[MACE-MPA-0+D3(BJ) (machine-learned potential)] Ba3CdO6Sr2 (C2): GH = 34.98 GPa, Young's modulus (Voigt–Reuss–Hill average) = 89.93 GPa, Poisson's ratio from the Hill-averaged bulk and shear moduli = 0.285, polycrystalline longitudinal elastic wave velocity vl = 4.448 km/s, polycrystalline transverse sound velocity = 2.438 km/s, ΘD (elastic) = 304.9 K